When monoclinic Ag6Pd2Mg(001) surface (C2/m, no. 12) (12.0 Å thin film) is calculated with EAM (force field), the surface energy is 1.27 J/m². When the (100) surface of CsAsF4 (C2) (19.0 Å film) is calculated with r²SCAN+SOC (remark: doubtful: it includes the strain energy of another functional's geometry), the surface energy is 0.10 J/m². When hexagonal AlAgCo2(11-20) surface (P-6m2, no. 187) (5.3 Å thin film) is calculated with HISS (remark: doubtful: it includes the strain energy of another functional's geometry), the surface energy is 1.40 J/m². We ran PET-MAD-S 1.6 (machine-learned potential) on the (010) surface of Cu2HgGeSSe3 (Cm) (16.1 Å film) and found that its surface energy is 0.47 J/m². When tetragonal MgKRbH4(100) surface (I4mm, no. 107) (10.1 Å thin film) is calculated with DFT (LDA) (remark: doubtful: it includes the strain energy of another functional's geometry), the surface energy is 0.48 J/m². We ran DFT-HSE06 on trigonal ZrHfCN(11-20) surface (P3m1, no. 156) (6.4 Å thin film) (remark: doubtful: it includes the strain energy of another functional's geometry) and found that its surface energy is 2.91 J/m². When the (010) surface of Mn3Fe2Co (Cmm2) (7.9 Å film) is calculated with MACE-MPA-0 (machine-learned potential), the surface energy is 2.36 J/m². We ran vdW-DF2 on orthorhombic CuMgCa(100) surface (Pbcm, no. 57) (5.7 Å thin film) (remark: doubtful: it includes the strain energy of another functional's geometry) and found that its surface energy is 0.81 J/m².